Task: estimate the r²SCAN ΔSCF on r²SCAN+rVV10 geometries result for a C atom (bonded to O and Mo, and to 2 Cu of the surface; one of 2 alike) of intact adsorbed Mo(CO)6 on clean Cu(100) surface (areal coverage of 0.99 per square nanometer) (remark: not checked against measurements; at best metastable, as a reacted form is lower).
Answer: C 1s core-level shift (work function of the adsorbate-free surface added) with respect to C bound to O and Mo in gaseous molybdenum hexacarbonyl -3.48 eV, initial-state part of the C 1s shift (relative to C bonded to O and Mo in gaseous hexacarbonylmolybdenum, after adding the adsorbate-free surface's work function) 0.35 eV and final-state (screening) part of the C 1s shift (relative to C bonded to O and Mo in gaseous hexacarbonylmolybdenum, after adding the adsorbate-free surface's work function) -3.83 eV

Task: estimate the PBEsol ΔSCF on r²SCAN geometries result for C on N's site next to Si on B's site in h-BN [P63/mmc] (at the measured lattice, charge 0, atom: C with 2 B at 1.47 Å and 1 Si at 1.64 Å, part of the defect) (remark: such values missed their lab check).
Answer: ΔEB(C 1s) relative to C_N (q = -1) 1.85 eV

Task: estimate the PBEsol ΔSCF on r²SCAN+rVV10 geometries result for a C atom (in C9H21O3Ti; bonded to H, O and 2 C; one of 3 alike) of the adsorbed product of the step N-H* + Ti(OiPr)4 → N-Ti(OiPr)3* + iPrOH on β-Si3N4(0001) with 6.0 NH2 and 6.0 NH per nm² (coverage 0.67 per nm²) (remark: not checked against measurements; the product may have lower forms).
Answer: core-level C 1s binding-energy shift (relative to C bonded to H, O and 2 C in gaseous Ti(OiPr)4) -0.99 eV

Task: estimate the PBEsol ΔSCF on r²SCAN+rVV10 geometries result for a C atom (bonded to 2 H, C and P) of intact adsorbed BuPO3H2 on clean Mo(110) surface (areal coverage of 0.65 per square nanometer) (remark: not checked against measurements; a charge-transfer final state, so the main line may lie higher).
Answer: core-level C 1s binding-energy shift (relative to C bonded to 2 H, C and P in gaseous BuPO3H2, after adding the adsorbate-free surface's work function) -0.12 eV